InAlN2 [#156], +2% biaxial strain parallel to (10-10), zero out-of-plane strain; HSE06@PBE; calculated direct gap E_g,dir 1.781 eV [measured: Al0.5In0.5N (alloy, wurtzite, P63mc): optical gap 2.56 eV (film, sputtered on sapphire, degenerate n-type 10^20-10^21 cm-3, Burstein-Moss shifted)]